rev-vdW-DF2 run on Rh(EtCp)(cod) adsorbed on Rh(211), cod: 1,5-cyclooctadiene (remark: some starts fell apart, so it may be short-lived) finished: shortest Rh_ads–Rh_surf distance = 2.70 Å, nearest-neighbour C_ads–Rh_surf distance = 2.04 Å, maximum C–C bond distance in the adsorbate = 1.54 Å, maximum Rh-C bond length within the adsorbate = 2.23 Å